DFT results

Formula; Symmetry; Method; Volume per atom [Å³ per atom]
pyrochlore Lu2V2O7; Fd-3m; r²SCAN; 11.0